Computed values

GdCuSi in P-6m2, face: (0 0 1)
functional: r²SCAN, with faces that PET-OMat relaxed and DFT didn't
formation energy of a 5 nm particle, from slabs that a learned potential alone relaxed: -0.494 eV per atom

CsCl-type ruthenium monosilicide, face: (1 0 0)
functional: r²SCAN+rVV10, with faces that PET-OMat relaxed and DFT didn't
formation energy of a 5 nm particle, from slabs that a learned potential alone relaxed: -0.513 eV per atom

TlInF6 in R-3
functional: PBEsol, with faces that PET-OMat relaxed and DFT didn't
formation energy of a 5 nm particle, from slabs that a learned potential alone relaxed: -2.066 eV per atom